DFT results

r²SCAN-D4//ωB97X-D3(BJ) gives the gas-phase formation of RhH3 and SiH3Cl from RhH2Cl and SiH4 via ligand exchange (remark: not checked against measurements) a reaction enthalpy at 298 K of -48.7 kJ/mol.
rev-vdW-DF2//r²SCAN+rVV10 predicts that the reaction Hf* + 4 F* + 4 Htfac(g) → Hf vacancy + Hf(tfac)4(g) + 4 HF(g) (tfac = trifluoroacetylacetonate) at a top Hf atom (originally bonded to 6 F; already out on the surface, 6.3 Å from its lattice site) on fluorinated monoclinic HfO2(-111) surface at a F coverage of 18.3 nm⁻² (in a rebuilt form of the surface, 1.31 nm² cell) (remark: r2SCAN+rVV10 missed its lab check on which materials etch; the surface has many rebuilt forms, and lower ones may exist; the surface is metastable, as it has a lower form) has an overall reaction energy per atom removed of 2.09 eV.
detailed balance with unit sticking on rev-vdW-DF2 predicts that F adatom on Co/Si-terminated CoSi2(110) (remark: this method missed its lab check on binding energies) has a log10 of the desorption rate constant in s⁻¹ (200 °C) of -39.0, a log10 of the desorption rate constant in s⁻¹ (300 °C) of -29.7 and a log10 of the desorption rate constant in s⁻¹ (400 °C) of -23.2.
HISS gives magnesium replacing titanium in rutile titanium dioxide (#136) (net spin 1 μB at charge -1 and 0 μB at charge -2) (remark: one charge is never the lowest (negative U); depends on the cell's size) a mass-weighted displacement ΔQ between the charge states (-1/-2) of 3.13 amu^½ Å and a largest displacement of an atom between the charge states (-1/-2) of 0.28 Å.
ωB97X-D3(BJ) predicts that the initial complex formed between Sn(CH3O)Cl3 and CH3OH in the gas phase before protolytic cleavage to Sn(CH3O)2Cl2 and HCl (singlet) has an entropy at 298 K and 1 bar relative to the separated reactants of -163.0 J/(mol K) and a total Hirshfeld charge on the first reactant's atoms of -0.20 e.
LAK on r²SCAN geometries predicts that an In atom (bonded to 5 O at 2.04 to 2.31 Å) in non-crystalline In-Ga oxide of metal composition In:Ga = 3:1 (defect-free, quenched sample 7) (remark: such values missed their lab check, which had only other elements; a learned potential made the glass; the sign means little, as η is near 1) has a quadrupole coupling C_Q of ¹¹⁵In of -154 MHz.
ωB97M-V//ωB97X-D3(BJ) predicts that the gas-phase protolysis Ir(CH2CHCHCH2)Cp + HCl → Ir(CH2CHCHCH2)Cl + CpH has a Eckart tunneling factor at the highest transition state (100 °C) of 1, a Eckart tunneling factor at the highest transition state (200 °C) of 1, a Eckart tunneling factor at the highest transition state (300 °C) of 1 and a Eckart tunneling factor at the highest transition state (400 °C) of 1.
r²SCAN+rVV10 predicts that a ferroelectric Pca2_1 Hf0.5Zr0.5O2(001) film sandwiched between W(110) electrodes under short-circuit conditions (8 cation planes thick, ordered alloy, bcc W strained to fit the film, abrupt single-domain model, polarization counted from cubic fluorite, with Nb in place of the metal of the electrode's first plane at its top interface, polarized away from the top interface, at the interface that the polarization points toward) (remark: not checked against measurements) has a distance from the film's outermost cations to the electrode's first plane of 2.54 Å, a buckling of the electrode's first plane of 0.34 Å, a Bader charge of the nearer half of the electrode of -0.19 e/nm², a mean Bader charge of the film's outermost O of -1.26 e and a greatest height of the film's O beyond its outermost cations of 0.88 Å.
DD-PBE0 predicts that H at an interstitial site in amorphous In-W-Zn oxide (In:W:Zn = 3:1:2 at. ratio) (155-atom sample no. 6) (remark: a learned potential made the glass; not checked against measurements) has a transition level below conduction band (+1/-1, between each charge's most stable site, counting only the hydride at -1) of 0.19 eV and a transition level below conduction band (+1/-1, between each charge's most stable site) of 0.64 eV.
DD-r²SCAN + one-dimensional multiphonon theory with HSE06 coupling predicts that a vacancy of C next to interstitial H in 4H-SiC (P63mc) (on the quasi-cubic site of C, net spin 0 μB at charge +1 and 1 μB at charge 0) (remark: other routes probably dominate; such values missed their lab check badly, and real capture can be far faster) has a direct multiphonon capture cross-section at 300 K (electron capture at charge +1) of 5.7e-19 cm² and a direct multiphonon capture cross-section at 300 K (hole capture at charge 0) of 4.9e-24 cm².
rev-vdW-DF2 predicts that SiHCl3 adsorbed on Si-terminated tetragonal MoSi2(112) precovered with 5.6 I per nm² (1.24 nm² cell) (remark: the surface itself rearranges; the search may have missed a lower arrangement of the layer) has a longest Cl-Si bond length within the adsorbate of 2.05 Å and a Si-H bond length within the adsorbate of 1.48 Å.
HSE06-D3(BJ)//r²SCAN+rVV10 predicts that the reaction Sc(CH3COO)* + F* + CH3COOH(g) → Sc(CH3COO)2* + HF(g) at a top Sc atom (originally bonded to 5 F) on five-coordinate site of ScF3(100) (1.62 nm² cell) (remark: not checked against measurements; a state may be metastable; includes a rearrangement of the surface) has a reaction energy of the ligand's uptake of -0.15 eV.
ωB97M-V/SMD//B3LYP-D4 gives the aqueous cleavage of the Si-H bond of SiH(GeH3)(OH)-H (a cluster model of SiGe) by OH⁻ (3 further explicit waters, etchant at 1 mol/L, associative path) (remark: this method missed its lab check) a Gibbs energy of the product complex relative to the separated reactants (25 °C) of -87.6 kJ/mol.
r²SCAN gives oxygen vacancy near the a-HfO2/a-In2O3 interface (3.2 Å into the amorphous HfO2 from interface 1, at a site bonded to 3 Hf, Fermi level at the VBM of amorphous In2O3, against O2 molecules) (remark: one site in one model; the defect moves or rebonds away from this site; a nearby site is lower; a lower state of another sort isn't counted; a lower structure may be missing; not checked against measurements) a formation energy (charge +2) of 0.51 eV.
B3LYP-D4/C-PCM predicts that the first intermediate in the aqueous cleavage of the Si-O bond of Si(CH3)(OH)2-OSi(OH)3 (a cluster model of a low-k organosilicate) by H3PO4 with H3O⁺ (3 further explicit waters, etchant at 1 mol/L, its parts already together, associative path; at this point: adduct) has a Si-O distance (bond to the leaving group) of 1.646 Å.
PBEsol on r²SCAN geometries gives cadmium replacing silicon in titanium disilicide (#70) (rich limits set by the pure elements or spontaneous vacancies, ignoring other compounds) (remark: not checked against measurements) a solution energy (Ti-rich, Cd from bulk Cd) of 1.43 eV and a solution energy (Si-rich, Cd from bulk Cd) of 2.43 eV.